Calculated properties

compound	space group	functional	remark	result
Hf2 N3 Y1	#71	r2SCAN	metallic, and in good metals electrons carry most of the heat	Pugh's ductility index (B/G) 1.43; longitudinal sound velocity 6.55 km/s; transverse speed of sound 3.94 km/s; Debye sound velocity vD 4.35 km/s; Debye characteristic temperature 560 K; amorphous limit of the lattice thermal conductivity 1.5 W/(m·K)
AgMnSe2	P-3m1	r2SCAN	-	formation energy per atom -0.51 eV atom⁻¹